The Sr_Si defect in sinoite (disilicon dinitride oxide) (under the most favourable growth conditions for the dopant, Δμ_Sr = -3.13 eV and Δμ_Si = -1.6 eV relative to the elemental phases) was studied in r2SCAN with HSE06 band edges + a polaron self-interaction correction (remark: not converged with the cell's size; not checked against measurements), where its formation energy in the -1 charge state with the Fermi level at the valence band maximum equals 9.61 eV.
Within rev-vdW-DF2, the CH3NHC* → CH3NC* + H* step on the Ni-terminated δ-Ni2Si(100) slab (axes b < a < c) (remark: not checked against measurements) is found to have a reaction energy for separately adsorbed reactants and products of -0.24 eV.
gaseous CFCl2I (name: dichlorofluoroiodomethane) was studied in binary-encounter-Bethe (BEB) theory on Hartree-Fock orbitals with an ωB97M-V threshold (remark: not checked against measurements), where its total electron-impact ionization cross section Q_ion(10 eV) equals 0.00469 Å², its total electron-impact ionization cross section Q_ion(12 eV) equals 0.587 Å², its total electron-impact ionization cross section Q_ion(15 eV) equals 2.14 Å², its total electron-impact ionization cross section Q_ion(20 eV) equals 5.03 Å², its total electron-impact ionization cross section Q_ion(30 eV) equals 9.05 Å² and its total electron-impact ionization cross section Q_ion(50 eV) equals 12.3 Å².
An O atom (of a hydroxyl; neighbours Ga at 1.89 Å (which has 4 O), In at 2.13 Å (5 O); H at 0.977 Å; 0.98 Å from the defect) at interstitial H (charge -1; as a hydroxyl; nearest metals Ga at 2.4 Å, In at 2.6 Å, In at 2.7 Å, Zn at 3.3 Å and In at 3.6 Å) in amorphous mixed oxide of indium, gallium and zinc in the atomic proportions 3:1:2 was studied in HSE06 ΔSCF on r2SCAN geometries (remark: a learned potential made the glass; it may ionize in a larger cell; metals trap two of the electrons, and in HSE06 such forms are almost never as stable as charge +1; without the cell's charged background, about 0.2 eV higher per unit of positive charge), where its ΔE_B(O 1s) with respect to the pristine-film O average equals 1.56 eV.
the decomposition of chemisorbed or physisorbed CH2NC to surface-bound CHNC and H on Co/Si-terminated CoSi(100) was studied in optB88-vdW//rev-vdW-DF2 (remark: the same calculation in rev-vdW-DF2 missed its lab check), where its transition-state energy relative to the adsorbed reactant equals 0.52 eV.
An O atom (bonded to 2 In and 1 Ga at 1.87 to 2.16 Å) in amorphous mixed oxide of indium, gallium and zinc in the atomic proportions 2:1:1 (undefected host, quenched structure no. 5) was studied in r2SCAN with semicore states (remark: such values missed their lab check; a learned potential made the glass), where its ¹⁷O QCC (C_Q) equals 4.49 MHz.
Within ωB97M-V//PBE0-D3(BJ), the gas-phase reaction Ru(Me-amd)2 + H2O → Ru(OH)(Me-amd) + HMe-amd (Me-amd: N,N'-dimethylacetamidinato) (remark: not checked against measurements; the saddle lies below the separated products; the barrier from the reactants' complex may be much higher) is found to have an enthalpy of activation at 298 K (one step, relative to separated reactants) of 14.6 kJ/mol, a one-step free-energy barrier at T = 298 K and p = 1 bar, measured from the isolated reactants of 61 kJ/mol, a one-step free-energy barrier at T = 500 K and p = 1 bar, measured from the isolated reactants of 93 kJ/mol and a one-step free-energy barrier at T = 700 K and p = 1 bar, measured from the isolated reactants of 125 kJ/mol.
the oxidation of the Ge–Si bond in the SiGe cluster model Ge(OH)2F-SiH3 by HO2⁻ in water (stepwise oxidative pathway, 1 M etchant, 3 added explicit waters) was studied in PBE0-D3(BJ)/SMD//B3LYP-D4 (remark: this method missed its lab check; no saddle was found, so a constrained structure stands in for it), where its ΔG of TS1 for Ge-O bond formation at 25 °C with respect to the separate reactants equals 17.5 kJ/mol.
the aqueous cleavage of the Si-N bond of Si(NH2)3-NHCH3 (a cluster model of SiCN) by F⁻ (3 further explicit waters, etchant at 1 mol/L, associative path) was studied in r2SCAN-D4/SMD//B3LYP-D4 (remark: this method missed its lab check; in ωB97M-V/SMD it lies below a neighboring minimum, so is no barrier from that side), where its ΔG‡(TS2, H transfer) measured from the separated reactants at 25 °C equals 33.4 kJ/mol.
Nd-doped polar orthorhombic HfO2 (Pca2₁) with Nd on 6.25% of cation sites and charge-compensating vacancies on 1.56% of O sites ((001) film with ε_xx = ε_yy = +2% in the film plane, one quasirandom Hf30Nd2O63 supercell, monodomain, index 1 for the long axis, index 3 for the polarization direction relative to fluorite) was studied in r2SCAN+rVV10 (remark: not checked against measurements), where its second-order elastic constant C44 equals 86 GPa, its second-order elastic constant C55 equals 63 GPa and its second-order elastic constant C66 equals 100 GPa.
The C_S-H_i associate in 2H-molybdenum disulphide (2H polytype, at the measured lattice, charge -1, C3v symmetry, atom: the defect's C, with 1 H and 3 Mo as neighbours) was studied in r²SCAN, where its single-atom spring constant k_max along the stiffest direction with all other atoms clamped equals 48.4 eV/Å², its middle eigenvalue of the on-site force-constant matrix with all other atoms held fixed equals 14.5 eV/Å² and its smallest eigenvalue of the on-site force-constant matrix with all other atoms held fixed equals 14.3 eV/Å².
Within scalar-relativistic LDA, an isolated pair of neutral Li and Cs atoms (lowest electronic state found, relative to the separate atoms) (remark: not checked against measurements) is found to have an interatomic potential at 2.4 Å of 0.413 eV, an interatomic potential at 2.6 Å of -0.017 eV, an interatomic potential at 2.8 Å of -0.330 eV and an interatomic potential at 3 Å of -0.545 eV.
an overlayer of CO on Si-terminated TiSi(210) (b < c < a setting) (A = 0.97 nm²) was studied in optB88-vdW//rev-vdW-DF2 (remark: not checked against measurements), where its average binding energy per adsorbate at 10.3 per nm², with negative meaning bound equals -1.15 eV and its average binding energy per adsorbate at 13.3 per nm², with negative meaning bound equals -0.89 eV.
PdTl2 (I4/mcm) (r2SCAN structure) was studied in PBEsol, where its resistivity–mean free path product for transport along a, constant-λ approximation equals 14.0 ×10⁻¹⁶ Ω m², its (ρ₀λ)_c, constant mean free path equals 18.6 ×10⁻¹⁶ Ω m² and its ρ·λ (constant-MFP model, with ρ taken as 3/Tr σ) equals 15.2 ×10⁻¹⁶ Ω m².
A vacancy of Zn in wurtzite ZnO (P63mc) (charge +1, spin 3/2, about C3v symmetry, nucleus: Zn with 4 O at 1.91 to 2.00 Å, 3.29 Å from the atom with the most spin, mean of 3 alike) was studied in HSE06 (remark: the isotropic part lacks core polarization), where its principal component of A(⁶⁷Zn) with the smallest absolute value equals -1.49 MHz, its intermediate-magnitude principal value of the ⁶⁷Zn hyperfine tensor equals -1.68 MHz and its zinc-67 hyperfine interaction along the principal axis of strongest coupling equals -2.04 MHz.
Within ωB97X-D3(BJ), the gas-phase formation of Ti(OOH)Cl3 and HCl from TiCl4 and H2O2 by protonolysis is found to have a Δ‡S at 298 K and 1 bar (singlet PES, referenced to separated reactants) of -161.5 J/(mol K) and a ZPE contribution to ΔH‡ relative to the separated reactants on the singlet surface of -6.8 kJ/mol.
Hf0.5Zr0.5O2 (polar orthorhombic, No. 29) doped with In and Ta on 12.5% and 12.5% of the cation sites respectively (σ = 0, one Hf12Zr12In4Ta4O64 SQS supercell, coherent polarization reversal with polar/spacer layer exchange) was studied in r2SCAN+rVV10, where its volume per cation at the transition state equals 35.29 Å³ and its calculated bandgap (at the transition state) equals 4.47 eV.
Within HSE06, the B_i defect in 4H-silicon carbide (lowest-energy structure on the migration pathway) (remark: not checked against measurements) is found to have a relaxation volume at charge +1, Fermi level at the top of the valence band of 2.4 Å³ and an Ω_rel for q = +1 with E_F at the conduction-band minimum of 2.8 Å³.
Within r2SCAN + a wind-force scattering model, the migration of a substitutional Cr impurity atom into a neighboring V_Rh in Rh (rhodium metal) (#225) (jump vector (0, 0.5, 0.5) in fractional coordinates, jump length 2.69 Å) (remark: this method missed its lab check; the calculated sign isn't robust; its sign is often wrong in transition metals) is found to have an electron-wind parameter K = ρZ_wind for I ∥ jump vector, counted negative when the wind drives the atom along the electron flow of 11 uOhm cm.
wurtzite GaN in which Mg replaces 6.25% of the cations and 2.08% of the N sites are left vacant for charge compensation (0 GPa, Ga45Mg3N47 quasirandom supercell, single configuration) was studied in HSE06 (remark: the same calculation in r2SCAN+rVV10 missed its lab check), where its high-frequency dielectric constant perpendicular to the c axis equals 5.08 and its electronic dielectric constant along [0001] equals 5.27.
The Pt_Ga defect in InGaZnO4 (IGZO) (#10) (ordered-cation model, N↑ − N↓ equivalent to 0 μB at q = +1 and 1 μB at q = 0) was studied in HSE06 (remark: such values missed their lab check), where its relaxation energy in charge state +1, from the equilibrium geometry of charge state 0 equals 1.08 eV, its Huang–Rhys factor in charge state +1, starting from the geometry of charge state 0 equals 23, its effective harmonic phonon energy of the q = +1 potential energy curve in the +1/0 configuration coordinate diagram equals 42 meV, its relaxation energy in charge state 0, from the equilibrium geometry of charge state +1 equals 1.11 eV, its Huang–Rhys factor in charge state 0, starting from the geometry of charge state +1 equals 27 and its effective harmonic phonon energy of the q = 0 potential energy curve in the +1/0 configuration coordinate diagram equals 36 meV.
Within binary-encounter-Bethe (BEB) theory on Hartree-Fock orbitals with an ωB97M-V threshold, gaseous GaH2Me (name: dihydrido(methyl)gallium) (remark: not checked against measurements) is found to have an electron-impact ionization rate constant (Maxwellian EEDF, T_e = 2 eV) of 1.7e-16 m³/s, an electron-impact ionization rate constant (Maxwellian EEDF, T_e = 3 eV) of 1.4e-15 m³/s, an electron-impact ionization rate constant (Maxwellian EEDF, T_e = 5 eV) of 9.6e-15 m³/s and an electron-impact ionization rate constant (Maxwellian EEDF, T_e = 10 eV) of 5e-14 m³/s.
the gas-phase dissociative ionization e⁻ + AlH(OEt) → AlH⁺ + OEt + 2 e⁻ was studied in CCSD(T)//ωB97X-D3(BJ) (remark: not checked against measurements; a structure keeps a stray imaginary mode), where its reaction threshold energy from thermochemistry at 0 K equals 11.73 eV.
gaseous HfCl3(OtBu)⁺ (doublet, cation of: (tert-butoxo)trichlorohafnium) was studied in ωB97X-D3(BJ), where its Hirshfeld charge on Hf equals 0.77 e, its Hirshfeld (stockholder) charge of each Cl atom equals -0.11 e, its net Hirshfeld charge on the OtBu ligand equals 0.57 e, its Hirshfeld spin population ρ_spin(Hf) equals 0.02, its unpaired spin population on each chlorine from Hirshfeld analysis equals 0.00 and its sum of Hirshfeld atomic spin populations over the tert-butoxido ligand equals 0.96.